Computed values

According to HSE06 hybrid DFT, the (0 1 0) facet of Ge3SSeTe (Cm, monoclinic) (8.0-Å-thick slab) has a calculated smallest valence-to-conduction band gap at the same k-point of 1.579 eV.